Computed values

Within r²SCAN ΔSCF on r²SCAN+rVV10 geometries, a Cl atom (bonded to Hf; accepting 2 H bonds from O) of intact adsorbed HfCl4 on hydroxylated m-HfO2(-111) with 2.3 terminal OH, 2.3 bridging OH and 2.3 H2O per nm² (0.76 nm⁻² coverage) (remark: its lab check passed, but had no case like this; a bond of the surface opens) is found to have a BE(Cl 2p3/2) relative to E_vac of the surface prior to adsorption (single-line experimental calibration) of 203.60 eV.
Within r²SCAN+rVV10, the reconstructed C54 TiSi2(001) slab with 11.5 N per nm² adsorbed (in-plane supercell area: 1.57 nm2) (remark: a rebuilt layer, which a real surface needn't reach; from a provisional projection) is found to have a mean ICOHP of the intact back bonds to Si, Ti before the modification (surface Si bonded to 1 N of the added atoms) of -2.21 eV and a mean ICOHP of the intact back bonds to Si, Ti after the modification (surface Si bonded to 1 N of the added atoms) of -1.85 eV.
wurtzite AlN with Si on 4.17% of the cation sites and C on 4.17% of the anion sites (zero stress, one Al46Si2C2N46 SQS supercell, coherent switching path through the planar layered-hexagonal structure) was studied in DFT-LDA (remark: not checked against measurements), where its barrier height for polarization switching equals 212.2 meV per formula unit, its end-point energy difference of the switching path (final minus initial) at fixed dopant arrangement equals 0.9 meV per formula unit and its ½ΔP on switching, c-axis component equals 137.7 μC cm⁻².
the breaking of the Si-N bond of Si(OSiH3)3-NHSiH3 by a pair of HF in water (silicon oxynitride cluster model) (3 additional explicit water molecules, 1 M preassociated etchant, associative pathway) was studied in ωB97M-V/SMD//B3LYP-D4 (remark: this method missed its lab check; the change with temperature is unreliable; ωB97M-V's Si-N barriers are far below those from measured etch rates), where its maximum Gibbs energy rise from the reactants or any minimum to a later transition state at 80 °C equals 57.5 kJ mol⁻¹ and its log10 of the Eyring rate constant per bond (s⁻¹) at 80 °C and 1 M preassociated etchant equals 4.4.
Within B3LYP-D4/C-PCM, the aqueous cleavage of the Si-O bond of Si(OH)3-OGe(OH)3 (a cluster model of SiGe's oxide) by HO2⁻ (keeping its O-O bond) (explicit solvation by 3 further H2O, 1 mol dm⁻³ etchant, by an associative mechanism) (remark: this method missed its lab check) is found to have a Gibbs free energy at 25 °C of the upper point relative to the lower point (points taken from the ωB97M-V barrier) of 68.6 kJ mol⁻¹.
Within RPBE//rev-vdW-DF2, the reaction SiH2OCH3* → CH3O* + SiH2* on Si-terminated HfSi(210) (axes b < c < a) (remark: not checked against measurements) is found to have a reaction energy E_rxn, non-interacting separate adsorbates of -0.29 eV.
the reaction step from RhCl(CO)2* and AlH2* to Rh(CO)2* and AlH2Cl* on the Rh(111) facet was studied in harmonic transition-state theory on optB88-vdW//rev-vdW-DF2 (remark: the same calculation in rev-vdW-DF2 missed its lab check on barriers; a bond is so stretched that an adsorbate may be little more than its pieces; a ligand is bound by another atom than usual; the barrier may be far too high, as the path may not begin at the reactant's lowest pose; only an estimate, as no saddle converged; further bonds break past the saddle), where its 300 °C reverse rate constant per site at unit coverages, log10(k/s⁻¹) equals 1.2.
Ti on Hf's site next to Y on Hf's site in HfSiO4 (space group I41/amd) (charge 0, spin 1/2, about C1 symmetry, nucleus: Ti with 8 O at 1.96 to 2.57 Å, part of the defect, 2.18 Å from the atom with the most spin) was studied in PBEsol on HSE06 geometries (remark: not checked against measurements), where its quadrupole coupling constant eQV_zz/h for titanium-47 equals 29.6 MHz.